First-principles data

Calculations on Ge4Se3S in Cm with vdW-DF (remark: doubtful: it includes the strain energy of another functional's geometry) yield an energy of mixing from GeS and GeSe in the P3m1 structure of 3.475 meV/atom.

With r²SCAN-L, we obtain for Ge8 S3 Se5 in #8 (remark: doubtful: it includes the strain energy of another functional's geometry) an energy of mixing from GeS and GeSe in the P3m1 structure of 4.673 meV/atom.